Calculated properties

When RbCeIn₂I₆ (R3, No. 146) is calculated with HSE06, the largest unsigned sphere-projected magnetic moment among cerium sites is 1.01 μB.
We ran HSE06 on K₂CoP₄O₁₂ (Cc, No. 9) and found that its largest unsigned sphere-projected magnetic moment among cobalt sites is 2.65 μB.
When Sr₂Pb₂HoCu₃O₈ (P2₁/c, No. 14) is calculated with HSE06 (remark: 4f moments left out), the largest unsigned sphere-projected magnetic moment among copper sites is 0.68 μB.
When C13H5Cl4N2S (P-1) is calculated with HSE06, the largest unsigned sphere-projected magnetic moment among nitrogen sites is 0.14 μB.
We ran HSE06 on Sr₂LaUO₆ (P2₁/c, No. 14) and found that its largest unsigned sphere-projected magnetic moment among uranium sites is 0.88 μB.
When brandtite Ca₂Mn(AsO₄)₂·2H₂O is calculated with HSE06, the largest unsigned sphere-projected magnetic moment among manganese sites is 4.26 μB.
When CsOsO₄ (I4₁/a, No. 88) is calculated with HSE06, the largest unsigned sphere-projected magnetic moment among osmium sites is 0.32 μB.
When CuPdO₂ (Pmna, No. 53) is calculated with HSE06, the largest unsigned sphere-projected magnetic moment among copper sites is 0.72 μB.
We ran HSE06 on Sr2Pt7O18 (P-1) and found that its largest unsigned sphere-projected magnetic moment among oxygen sites is 0.57 μB and its largest unsigned sphere-projected magnetic moment among platinum sites is 0.29 μB.
We ran HSE06 on Sr₃CoMn₂O₉ (C2/m, No. 12) and found that its largest unsigned sphere-projected magnetic moment among cobalt sites is 3.02 μB, its largest unsigned sphere-projected magnetic moment among manganese sites is 2.60 μB and its largest unsigned sphere-projected magnetic moment among oxygen sites is 0.21 μB.
We ran HSE06 on WO₂F (Pc, No. 7) and found that its largest unsigned sphere-projected magnetic moment among tungsten sites is 0.40 μB.
When MgMn₄Ta₄Nb₄O₂₄ (P2, No. 3) is calculated with HSE06, the largest unsigned sphere-projected magnetic moment among manganese sites is 4.23 μB and the largest unsigned sphere-projected magnetic moment among niobium sites is 0.35 μB.